Computed values

Q: What does harmonic transition-state theory on r2SCAN+rVV10//rev-vdW-DF2 give for the reaction MoCl4* + SiH3* → MoCl3* + SiH3Cl* on Si-terminated hexagonal MoSi2(10-11) (remark: the same calculation in rev-vdW-DF2 missed its lab check on barriers; the surface itself rearranges; a much lower path may exist; further bonds break past the saddle)?
A: The lg(kf/s⁻¹) at 200 °C, site-normalised, unit coverages is -8.0, the lg(kf/s⁻¹) at 300 °C, site-normalised, unit coverages is -4.4, the lg(kf/s⁻¹) at 400 °C, site-normalised, unit coverages is -2.0 and the log10 kb (s⁻¹ per site, unit coverages) at 300 °C is -3.7.

Task: estimate the harmonic transition-state theory on r2SCAN+rVV10//rev-vdW-DF2 result for *SiClCH3 → *CH3 + *SiCl on the Si-terminated (111) facet of C54-TiSi2 (remark: the same calculation in rev-vdW-DF2 missed its lab check on barriers).
Answer: log10 kf(200 °C) in s⁻¹ -1.8, log10 kf(300 °C) in s⁻¹ 0.7, log10 kf(400 °C) in s⁻¹ 2.5 and log10 kb (s⁻¹ per site, unit coverages) at 300 °C 5.1

Task: estimate the harmonic transition-state theory on RPBE//rev-vdW-DF2 result for the elementary step *Ti(NH2)F3 → *Ti(HF)(NH)F2 on the N/Ti-terminated (100) surface of TiN.
Answer: log10 kf(200 °C) in s⁻¹ -11.4, log10 kf(300 °C) in s⁻¹ -6.8, log10 kf(400 °C) in s⁻¹ -3.6 and log10 of the reverse rate coefficient in s⁻¹ at 300 °C 12.4

Q: What does harmonic transition-state theory on optB88-vdW//rev-vdW-DF2 give for the decomposition of adsorbed SiCl3N(C(CH3)(NCH3))(CH3) to adsorbed N,N'-dimethylacetamidinate and adsorbed SiCl3 over the Ni/Si-terminated (111) surface of NiSi (Me-amd: N,N'-dimethylacetamidinate) (remark: the same calculation in rev-vdW-DF2 missed its lab check on barriers; a lower, chelated state may have been missed; only an estimate, as no saddle converged)?
A: The log10 kf(200 °C) in s⁻¹ is 5.9, the log10 kf(300 °C) in s⁻¹ is 7.2 and the log10 kf(400 °C) in s⁻¹ is 8.2.

Q: What does harmonic transition-state theory on RPBE//rev-vdW-DF2 give for the reaction NbH2(Cp)* → NbH2* + (Cp)* on Si-terminated NbSi2(10-12) (remark: the surface itself rearranges; the path may rise further; only an estimate, as no saddle converged; further bonds break past the saddle)?
A: The log10 kf(200 °C) in s⁻¹ is -22.6, the log10 kf(300 °C) in s⁻¹ is -16.5, the log10 kf(400 °C) in s⁻¹ is -12.2 and the log10 kb (s⁻¹ per site, unit coverages) at 300 °C is 0.2.

Task: estimate the harmonic transition-state theory on RPBE//rev-vdW-DF2 result for CH2OH* → HCHO* + H* on the Si-terminated NiSi2(111) surface.
Answer: log10 kf(200 °C) in s⁻¹ 1.3, log10 kf(300 °C) in s⁻¹ 3.2, log10 kf(400 °C) in s⁻¹ 4.4 and log10 kb (s⁻¹ per site, unit coverages) at 300 °C 2.1

Task: estimate the harmonic transition-state theory on r2SCAN+rVV10//rev-vdW-DF2 result for CHCCHO* → CHCCO* + H* on Cu(111) (remark: the same calculation in rev-vdW-DF2 missed its lab check on barriers).
Answer: log10 kf(200 °C) in s⁻¹ 1.5, log10 kf(300 °C) in s⁻¹ 3.7, log10 kf(400 °C) in s⁻¹ 5.2, log10 kb (s⁻¹ per site, unit coverages) at 300 °C 5.1 and log10 of the reactive sticking probability at 300 °C 0.0

Q: What does harmonic transition-state theory on r2SCAN+rVV10//rev-vdW-DF2 give for the reaction BCl2* → BCl* + Cl* on Rh(111) (remark: the same calculation in rev-vdW-DF2 missed its lab check on barriers; the slab's lower magnetic state isn't used)?
A: The log10 kf(200 °C) in s⁻¹ is 11.0, the log10 kf(300 °C) in s⁻¹ is 11.4, the log10 kf(400 °C) in s⁻¹ is 11.7 and the log10 kb (s⁻¹ per site, unit coverages) at 300 °C is 2.7.

Q: What does harmonic transition-state theory on r2SCAN+rVV10//rev-vdW-DF2 give for breakdown of SiHCH3 already adsorbed on nickel (111) into CH3* and SiH* (remark: the same calculation in rev-vdW-DF2 missed its lab check on barriers)?
A: The log10 kf(200 °C) in s⁻¹ is 1.0, the log10 kf(300 °C) in s⁻¹ is 3.0, the log10 kf(400 °C) in s⁻¹ is 4.4 and the log10 kb (s⁻¹ per site, unit coverages) at 300 °C is 7.2.

Q: What does harmonic transition-state theory on optB88-vdW//rev-vdW-DF2 give for the reaction MoO2Cl* → MoOCl* + O* on Si-terminated Mo3Si(110) (remark: the same calculation in rev-vdW-DF2 missed its lab check on barriers; the barrier may be far too high, as the path may not begin at the reactant's lowest pose)?
A: The log10 kf(200 °C) in s⁻¹ is 4.7, the log10 kf(300 °C) in s⁻¹ is 6.2, the log10 kf(400 °C) in s⁻¹ is 7.2 and the log10 kb (s⁻¹ per site, unit coverages) at 300 °C is 6.8.

Q: What does harmonic transition-state theory on RPBE//rev-vdW-DF2 give for the elementary step C2H4* → CH2CH* + H* on β-Mo2N(001) (Mo/N termination)?
A: The log10 kf(200 °C) in s⁻¹ is 7.8, the log10 kf(300 °C) in s⁻¹ is 8.7, the log10 kf(400 °C) in s⁻¹ is 9.3, the log10 kb (s⁻¹ per site, unit coverages) at 300 °C is 7.8 and the log10 of the reactive sticking probability at 300 °C is -3.4.

Task: estimate the harmonic transition-state theory on r2SCAN+rVV10//rev-vdW-DF2 result for the reaction Ti(cyclo[CCHCHCHCH])(CH3)2(Cp)* → Ti(CH3)2(Cp)* + cyclo[CCHCHCHCH]* on Al-terminated Al3Ti(110) (remark: the same calculation in rev-vdW-DF2 missed its lab check on barriers; the barrier may be too low, as DFT didn't follow the whole path).
Answer: log10 kf(200 °C) in s⁻¹ 3.2, log10 kf(300 °C) in s⁻¹ 5.0 and log10 kf(400 °C) in s⁻¹ 6.3